formula  symmetry  system  method  theoretical widest gap near the Fermi level [eV]  theoretical gap between filled and empty levels [eV]  observed
cinnabar-type HgSe  #154  Hg-site Mg, 1 in 12  HSE06  1.414  1.414  undoped HgSe (F-43m): band gap = 0.0 eV (zero-gap material)